Simulation summary

| Crystal | Space group | Method | Result |
|---|---|---|---|
| tetragonal MoRu2Si6 | I4/mmm, no. 139 | SCAN | near-Fermi-level density of states (DOS, window half-width ≈ 0.2 eV) 0.424 states/eV per atom |
| MgZnGeO4 | I212121 | PBE | formation enthalpy -1.91 eV/atom |